crystal, space group, method, result
KTlBr4, #52, r2SCAN+rVV10, rms vibrational amplitude of K in the a direction at 298 K 0.178 Å; b-axis RMS displacement of K at 298 K 0.200 Å; rms thermal displacement of K atoms parallel to c at 298 K 0.209 Å; rms vibrational amplitude of Tl in the a direction at 298 K 0.170 Å; b-axis RMS displacement of Tl at 298 K 0.197 Å; rms thermal displacement of Tl atoms parallel to c at 298 K 0.190 Å
AlCr3VS8, R3m, r2SCAN meta-GGA, rms thermal displacement of Al atoms parallel to c at 298 K 0.078 Å; rms displacement of Al perpendicular to c at 298 K 0.081 Å; rms thermal displacement of Cr atoms parallel to c at 298 K 0.079 Å; rms displacement of Cr perpendicular to c at 298 K 0.079 Å; rms thermal displacement of V atoms parallel to c at 298 K 0.077 Å; rms displacement of V perpendicular to c at 298 K 0.093 Å
ZnFeP2O7, P-1, r2SCAN+U, rms vibrational amplitude of Zn in the a direction at 298 K 0.089 Å; b-axis RMS displacement of Zn at 298 K 0.074 Å; rms thermal displacement of Zn atoms parallel to c at 298 K 0.096 Å; rms vibrational amplitude of Fe in the a direction at 298 K 0.086 Å; b-axis RMS displacement of Fe at 298 K 0.076 Å; rms thermal displacement of Fe atoms parallel to c at 298 K 0.096 Å
BiCoSeO6, P-31c, r2SCAN+U, rms thermal displacement of O atoms parallel to c at 298 K 0.084 Å; rms displacement of O perpendicular to c at 298 K 0.076 Å
FeIn2AlO6, #146, r2SCAN+U, rms thermal displacement of Fe atoms parallel to c at 298 K 0.066 Å; rms displacement of Fe perpendicular to c at 298 K 0.062 Å; rms thermal displacement of In atoms parallel to c at 298 K 0.067 Å; rms displacement of In perpendicular to c at 298 K 0.059 Å; rms thermal displacement of Al atoms parallel to c at 298 K 0.065 Å; rms displacement of Al perpendicular to c at 298 K 0.061 Å
NiAs-type BaO, -, r2SCAN meta-GGA, rms thermal displacement of Ba atoms parallel to c at 298 K 0.094 Å; rms displacement of Ba perpendicular to c at 298 K 0.088 Å; rms thermal displacement of O atoms parallel to c at 298 K 0.101 Å; rms displacement of O perpendicular to c at 298 K 0.119 Å
Rb2AgAsS4, P-1, r2SCAN+rVV10, rms vibrational amplitude of As in the a direction at 298 K 0.118 Å; b-axis RMS displacement of As at 298 K 0.126 Å; rms thermal displacement of As atoms parallel to c at 298 K 0.125 Å; rms vibrational amplitude of S in the a direction at 298 K 0.145 Å; b-axis RMS displacement of S at 298 K 0.160 Å; rms thermal displacement of S atoms parallel to c at 298 K 0.147 Å
LaCoC2, #9, r2SCAN meta-GGA, rms vibrational amplitude of La in the a direction at 298 K 0.067 Å; b-axis RMS displacement of La at 298 K 0.067 Å; rms thermal displacement of La atoms parallel to c at 298 K 0.068 Å; rms vibrational amplitude of Co in the a direction at 298 K 0.069 Å; b-axis RMS displacement of Co at 298 K 0.069 Å; rms thermal displacement of Co atoms parallel to c at 298 K 0.062 Å
Y2VO5, #15, r2SCAN+U, rms vibrational amplitude of Y in the a direction at 298 K 0.074 Å; b-axis RMS displacement of Y at 298 K 0.083 Å; rms thermal displacement of Y atoms parallel to c at 298 K 0.071 Å; rms vibrational amplitude of V in the a direction at 298 K 0.068 Å; b-axis RMS displacement of V at 298 K 0.071 Å; rms thermal displacement of V atoms parallel to c at 298 K 0.089 Å
InTaO4, #30, r2SCAN meta-GGA, rms vibrational amplitude of In in the a direction at 298 K 0.061 Å; b-axis RMS displacement of In at 298 K 0.066 Å; rms thermal displacement of In atoms parallel to c at 298 K 0.065 Å; rms vibrational amplitude of Ta in the a direction at 298 K 0.055 Å; b-axis RMS displacement of Ta at 298 K 0.056 Å; rms thermal displacement of Ta atoms parallel to c at 298 K 0.059 Å
BaPd2S4, #11, r2SCAN meta-GGA, rms vibrational amplitude of S in the a direction at 298 K 0.098 Å; b-axis RMS displacement of S at 298 K 0.102 Å; rms thermal displacement of S atoms parallel to c at 298 K 0.104 Å
Ba2GeTe2Se2, P21/m, r2SCAN+rVV10, rms vibrational amplitude of Ba in the a direction at 298 K 0.136 Å; b-axis RMS displacement of Ba at 298 K 0.131 Å; rms thermal displacement of Ba atoms parallel to c at 298 K 0.111 Å; rms vibrational amplitude of Ge in the a direction at 298 K 0.111 Å; b-axis RMS displacement of Ge at 298 K 0.110 Å; rms thermal displacement of Ge atoms parallel to c at 298 K 0.114 Å
Sc2Se2S, Immm, r2SCAN meta-GGA, rms vibrational amplitude of S in the a direction at 298 K 0.076 Å; b-axis RMS displacement of S at 298 K 0.132 Å; rms thermal displacement of S atoms parallel to c at 298 K 0.085 Å
VMnAs, #129, r2SCAN meta-GGA, rms thermal displacement of V atoms parallel to c at 298 K 0.061 Å; rms displacement of V perpendicular to c at 298 K 0.082 Å; rms thermal displacement of Mn atoms parallel to c at 298 K 0.075 Å; rms displacement of Mn perpendicular to c at 298 K 0.098 Å; rms thermal displacement of As atoms parallel to c at 298 K 0.065 Å; rms displacement of As perpendicular to c at 298 K 0.080 Å
Cu2Al2SeS3, C2, r2SCAN meta-GGA, rms vibrational amplitude of Cu in the a direction at 298 K 0.122 Å; b-axis RMS displacement of Cu at 298 K 0.123 Å; rms thermal displacement of Cu atoms parallel to c at 298 K 0.121 Å; rms vibrational amplitude of Al in the a direction at 298 K 0.089 Å; b-axis RMS displacement of Al at 298 K 0.090 Å; rms thermal displacement of Al atoms parallel to c at 298 K 0.091 Å
In2AlVO6, #146, r2SCAN+U, rms thermal displacement of In atoms parallel to c at 298 K 0.070 Å; rms displacement of In perpendicular to c at 298 K 0.060 Å; rms thermal displacement of Al atoms parallel to c at 298 K 0.065 Å; rms displacement of Al perpendicular to c at 298 K 0.061 Å; rms thermal displacement of V atoms parallel to c at 298 K 0.061 Å; rms displacement of V perpendicular to c at 298 K 0.057 Å
TlGdSe2, R-3m, r2SCAN+rVV10, rms thermal displacement of Tl atoms parallel to c at 298 K 0.152 Å; rms displacement of Tl perpendicular to c at 298 K 0.151 Å; rms thermal displacement of Gd atoms parallel to c at 298 K 0.111 Å; rms displacement of Gd perpendicular to c at 298 K 0.086 Å; rms thermal displacement of Se atoms parallel to c at 298 K 0.105 Å; rms displacement of Se perpendicular to c at 298 K 0.097 Å
Rb2TiO3, #64, r2SCAN meta-GGA, rms vibrational amplitude of O in the a direction at 298 K 0.138 Å; b-axis RMS displacement of O at 298 K 0.141 Å; rms thermal displacement of O atoms parallel to c at 298 K 0.125 Å
CaP3, #2, r2SCAN meta-GGA, rms vibrational amplitude of Ca in the a direction at 298 K 0.095 Å; b-axis RMS displacement of Ca at 298 K 0.111 Å; rms thermal displacement of Ca atoms parallel to c at 298 K 0.106 Å; rms vibrational amplitude of P in the a direction at 298 K 0.088 Å; b-axis RMS displacement of P at 298 K 0.095 Å; rms thermal displacement of P atoms parallel to c at 298 K 0.096 Å
BaGd2Se4, Pnma, r2SCAN+rVV10, rms vibrational amplitude of Ba in the a direction at 298 K 0.103 Å; b-axis RMS displacement of Ba at 298 K 0.092 Å; rms thermal displacement of Ba atoms parallel to c at 298 K 0.103 Å; rms vibrational amplitude of Gd in the a direction at 298 K 0.099 Å; b-axis RMS displacement of Gd at 298 K 0.086 Å; rms thermal displacement of Gd atoms parallel to c at 298 K 0.092 Å
BiZn2O2(PO4), #62, r2SCAN meta-GGA, rms vibrational amplitude of Bi in the a direction at 298 K 0.077 Å; b-axis RMS displacement of Bi at 298 K 0.081 Å; rms thermal displacement of Bi atoms parallel to c at 298 K 0.082 Å; rms vibrational amplitude of Zn in the a direction at 298 K 0.091 Å; b-axis RMS displacement of Zn at 298 K 0.086 Å; rms thermal displacement of Zn atoms parallel to c at 298 K 0.076 Å
Y2B3C2, #65, r2SCAN meta-GGA, rms vibrational amplitude of Y in the a direction at 298 K 0.063 Å; b-axis RMS displacement of Y at 298 K 0.066 Å; rms thermal displacement of Y atoms parallel to c at 298 K 0.064 Å; rms vibrational amplitude of B in the a direction at 298 K 0.080 Å; b-axis RMS displacement of B at 298 K 0.061 Å; rms thermal displacement of B atoms parallel to c at 298 K 0.084 Å
CuCoF7, Imma, r2SCAN+U, rms vibrational amplitude of Cu in the a direction at 298 K 0.072 Å; b-axis RMS displacement of Cu at 298 K 0.078 Å; rms thermal displacement of Cu atoms parallel to c at 298 K 0.129 Å; rms vibrational amplitude of Co in the a direction at 298 K 0.090 Å; b-axis RMS displacement of Co at 298 K 0.090 Å; rms thermal displacement of Co atoms parallel to c at 298 K 0.123 Å
Rb2Zn3S4, #72, r2SCAN meta-GGA, rms vibrational amplitude of Rb in the a direction at 298 K 0.156 Å; b-axis RMS displacement of Rb at 298 K 0.141 Å; rms thermal displacement of Rb atoms parallel to c at 298 K 0.154 Å; rms vibrational amplitude of Zn in the a direction at 298 K 0.110 Å; b-axis RMS displacement of Zn at 298 K 0.115 Å; rms thermal displacement of Zn atoms parallel to c at 298 K 0.124 Å